Relaxed structures from a DFT study of In on Ga's site next to a vacancy of Ga in Ga2O3 (C2/m); on the Ga site with 4 O at 1.84 to 1.87 Å, the Ga site with 4 O at 1.84 to 1.87 Å, the Ga site with 4 O at 1.84 to 1.87 Å and the Ga site with 6 O at 1.94 to 2.08 Å

They can include metastable forms, forms that only their symmetry keeps from distorting, and reference structures, such as a clean host or a free molecule. Many lattices were held, and may come from another functional. Learned potentials proposed many of the starting structures, and made any amorphous part.

A supercell with the defect (66 Ga, 1 In and 102 O atoms, charge -3), relaxed in r2SCAN:
169
Lattice="-3.3507 -4.5598 -11.2842 -1.3888 -12.1593 5.641 -10.8679 6.0797 -5.6454" pbc="T T T"
Ga -13.558 1.486 -15.26
O -13.063 -4.563 -13.528
O -13.071 -1.528 -13.508
O -13.093 1.463 -13.481
Ga -10.163 -3.004 -12.951
Ga -10.158 0.08 -12.927
O -9.175 -4.519 -12.658
O -9.192 -1.471 -12.644
Ga -13.393 -6.11 -12.402
Ga -13.408 -3.049 -12.367
Ga -13.398 -0.029 -12.308
O -11.551 -6.06 -11.737
O -11.529 -3.014 -11.672
O -5.354 -4.503 -11.631
O -11.502 -0.002 -11.632
O -13.588 -7.59 -10.992
O -7.371 -6.079 -11.037
O -13.59 -4.544 -10.985
O -7.445 -3.03 -10.921
O -13.576 -1.517 -10.922
Ga -11.739 -7.611 -10.279
Ga -11.729 -4.549 -10.3
Ga -11.706 -10.61 -10.198
Ga -5.675 -6.086 -10.206
Ga -5.565 -3.06 -10.249
Ga -11.664 -1.539 -10.22
Ga -11.646 1.521 -10.246
O -9.777 -10.573 -9.895
O -3.711 -6.1 -9.911
O -9.869 -4.581 -9.859
O -9.751 -1.56 -9.907
O -9.738 1.543 -9.902
O -9.87 -7.554 -9.847
Ga -8.798 -8.994 -9.624
Ga -8.784 -3.147 -9.629
Ga -8.786 -0.012 -9.622
O -5.893 -7.637 -9.067
O -11.932 -6.069 -9.142
O -5.892 -4.548 -9.051
O -12.069 -3.042 -9.081
O -5.901 -1.524 -9.103
O -12.001 -0.011 -9.082
O -12.018 2.998 -9.052
O -12.028 -12.145 -9.048
O -12.075 -9.1 -9.049
Ga -10.06 -6.067 -8.647
O -8.266 -9.113 -7.857
O -8.328 -6.077 -7.899
O -8.262 -3.044 -7.862
O -8.338 -12.137 -7.844
O -8.309 -0.02 -7.847
Ga -5.431 -13.685 -7.298
Ga -5.448 -10.65 -7.327
Ga -11.561 -8.944 -7.295
Ga -5.426 -7.61 -7.304
Ga -5.408 -4.567 -7.291
Ga -11.564 -3.212 -7.316
Ga -5.46 -1.532 -7.325
Ga -11.553 -0.082 -7.306
Ga -11.545 2.988 -7.28
O -4.444 -12.159 -7.016
O -10.583 -10.533 -7.015
O -4.445 -9.137 -7.024
O -10.496 -7.441 -7.023
O -4.437 -6.098 -6.993
O -10.494 -4.709 -7.031
O -4.435 -3.034 -7.013
O -10.581 -1.625 -7.033
O -10.56 1.452 -7.013
O -10.568 4.522 -7.006
Ga -8.673 -13.674 -6.678
Ga -8.68 -10.61 -6.691
Ga -8.552 -7.582 -6.71
Ga -8.544 -4.571 -6.71
Ga -2.518 -3.094 -6.686
Ga -8.674 -1.548 -6.7
Ga -8.664 1.52 -6.695
O -6.775 -13.653 -6.007
O -6.77 -10.646 -6.01
O -12.904 -9.15 -6.012
O -6.74 -7.6 -5.986
O -6.733 -4.557 -5.981
O -6.776 -1.522 -6.006
O -6.785 1.523 -6.004
O -12.768 -6.086 -5.797
Ga -10.807 -6.09 -5.51
O -8.849 -6.076 -5.36
O -8.835 -12.149 -5.288
O -8.812 -9.112 -5.287
O -2.703 -4.588 -5.259
O -8.804 -3.045 -5.295
O -2.689 -1.619 -5.263
O -8.825 -0.02 -5.295
O -8.84 3.026 -5.282
Ga -6.938 -12.159 -4.608
Ga -6.948 -9.112 -4.6
Ga -6.94 -3.02 -4.586
Ga -6.936 0.011 -4.608
Ga -6.954 3.068 -4.588
Ga -13.105 -7.604 -4.503
Ga -7.055 -6.067 -4.533
O -11.202 -7.582 -4.361
O -11.209 -4.604 -4.366
O -5.054 -15.22 -4.293
O -5.016 -12.159 -4.251
O -5.046 -9.091 -4.313
O -5.084 -6.057 -4.265
O -5.04 -3.034 -4.295
O -11.14 -1.583 -4.285
O -5.017 0.027 -4.317
O -11.158 1.489 -4.281
Ga -4.036 -13.719 -4.052
Ga -4.047 -10.602 -4.044
Ga -10.165 -9.024 -3.985
Ga -4.07 -7.563 -3.988
Ga -4.061 -4.554 -3.965
Ga -10.165 -3.166 -4.021
Ga -4.053 -1.512 -4.005
Ga -10.176 -0.044 -4.012
Ga -10.2 3.037 -4.006
O -7.287 -10.636 -3.454
O -7.284 -7.617 -3.428
O -7.294 -4.523 -3.428
O -7.246 -1.493 -3.433
O -7.278 1.534 -3.443
O -3.518 -13.844 -2.306
O -3.532 -10.464 -2.301
O -9.7 -3.066 -2.256
O -3.56 -1.516 -2.264
O -9.697 -9.132 -2.211
O -3.61 -7.536 -2.213
O -9.594 -6.112 -2.155
O -3.598 -4.532 -2.193
O -3.601 1.529 -2.182
Ga -6.845 -10.627 -1.671
Ga -6.869 -7.585 -1.644
Ga -6.86 -4.549 -1.648
Ga -6.786 -1.499 -1.636
O -5.887 -12.16 -1.418
O -5.848 -9.106 -1.378
O -5.864 -6.07 -1.363
O -11.948 -4.556 -1.387
O -5.84 -3.046 -1.372
Ga -10.02 -4.638 -1.158
In -3.776 -12.158 -1.121
Ga -10.026 -7.552 -1.106
Ga -3.929 -9.052 -1.05
Ga -3.951 -6.035 -1.034
Ga -3.927 -2.98 -1.009
Ga -3.908 -0.048 -1.011
O -2.045 -9.101 -0.385
O -2.031 -6.102 -0.37
O -2.007 -3.12 -0.357
O -8.147 -7.626 -0.299
O -8.169 -4.542 -0.329
O -4.091 -10.54 0.392
O -4.102 -7.571 0.357
O -10.228 -6.095 0.427
O -4.101 -4.566 0.367
Ga -2.176 -7.619 1.01
Ga -2.201 -4.567 1.027
Ga -2.241 -10.653 1.131
O -6.427 -9.087 1.387
Ga -5.432 -10.608 1.684
Ga -5.448 -7.543 1.659
O -2.566 -9.097 2.22
O -2.529 -6.102 2.181
O -2.674 -12.164 2.295
Ga -2.052 -12.176 4.01
